First-principles data

At the DFT (r2SCAN) level, a Zn_{Al} center in Al3 Cu1 Si2 Zr3 (P31m) (1 in 9) shows a DOS within ~0.4 eV of EF of 0.401 states/eV per atom.
According to PET-OMAD-S (machine-learned potential), Cu6 La2 Sr1 (P6/mmm) (remark: doubtful: it relaxed to a cell whose proportions differ from the given one's by over 8%) has a formation energy of -0.04 eV atom⁻¹.
According to DFT (LDA), As1 Ir1 Zr1 (P-6m2) (remark: doubtful: it includes the strain energy of another functional's geometry) has a formation energy of -0.85 eV atom⁻¹.
According to MS-B86bl, Al1 Ga3 Li4 Se8 (I-4m2) (remark: doubtful: it includes the strain energy of another functional's geometry) has a formation energy of -0.93 eV atom⁻¹.
At the rSCAN level, a Va_{P}× center (next to 3 Al and 1 In) in Al1 As1 In1 P1 (P1) (32-atom cell) shows a net magnetic moment of the simulation cell (spin only) of 1 μB and a largest local magnetic moment (spin contribution) of 0.098 μB.
According to DFT (r2SCAN), a Si_{P} center in In2 Mg1 P2 (P63/mmc) (1 in 16) has a DOS within ~0.4 eV of EF of 0.122 states/eV per atom.
According to DFT (r2SCAN), Al3 Mo4 (I4/mmm) has a unit cell dimension a of 3.232 Å and a unit cell dimension c of 20.51 Å.
According to DFT (r2SCAN), a Mg_{i}× center in Cd2 Mg2 S3 Se1 (Cm) (32-atom cell, from the pure elements) has a formation energy E_f of 1.33 eV.
At the HSE12s level, a film, in (100) orientation, of Al2 O1 Y4 (about 11 Å thick (on the ordered crystal's own axes)) (remark: doubtful: this k-mesh is coarse for a metal) shows an E_vac − EF of 3.03 eV.
At the DFT (PBEsol) level, Mo1 V1(110) surface (Pm-3m) (6.4 Å film) shows an E_vac − EF of 4.79 eV.
At the hybrid DFT (HSE06) level, a (110) film of YScCu (about 12 Å thick (on the ordered crystal's own axes)) shows an E_vac − EF of 3.00 eV.
At the HISS level, Al1 Cu1 Ga2 Ir4 (Amm2) shows a calculated band gap of 0.00 eV.
According to MS-PBEl, Ba2InGa7 (P-4m2) has a DOS within ~0.4 eV of EF of 0.289 states/eV per atom.
At the DFT (PBEsol) level, Au1 Ba1 Ni1 Sn2(100) surface (P4/nmm) (4.7 Å film) shows an E_surf of 0.73 J m⁻².
At the DFT (PBEsol) level, full-Heusler Sr2AuBi shows a calculated band gap of 0.33 eV.
At the DFT (r2SCAN) level, Cu3AgO4 (Fmmm) shows a polycrystalline transverse sound velocity of 1.731 km/s and a Debye temperature from elastic constants of 258.4 K.
According to hybrid DFT (HSE06), Al2 As1 In1 P2(010) surface (Cm) (6.0 Å film) has an E_surf of 0.87 J m⁻².
At the DFT (PBEsol) level, Au3 In1 Mg2 Y3(010) surface (Amm2) (19.5 Å film) shows an E_surf of 1.44 J m⁻².
According to BEEF-vdW, a Va_{N}× center in Mg1 N1 Zr3 (Pm-3m) (35-atom cell) has a DOS within ~0.4 eV of EF of 0.687 states/eV per atom.
At the hybrid DFT (HSE06) level, the (010) surface of HfZrBi (Pnma) (7.8 Å film) (remark: doubtful: it includes the strain energy of another functional's geometry) shows an E_surf of 1.57 J m⁻².
At the DFT (r2SCAN) level, the (11-20) surface of Ga4NP3 (P3m1) (3.7 Å film) shows an electron affinity (EA) of 3.33 eV.
According to MACE-MPA-0 (machine-learned potential), Ni5 Pt2 Rh1 (I4/mmm) has a formation energy of -0.04 eV atom⁻¹.
According to optPBE-vdW, a Si_{Al} center (site 3 of 3) in Al3 Au8 (R-3c) (1 in 12) (remark: doubtful: it includes the strain energy of another functional's geometry) has a ΔE_sub of 1.67 eV.
According to DFT (r2SCAN), NaCl-type InAs has a calculated band gap of 0.00 eV. Experimentally, InAs (F-43m) has a band gap of 0.35 eV (bulk).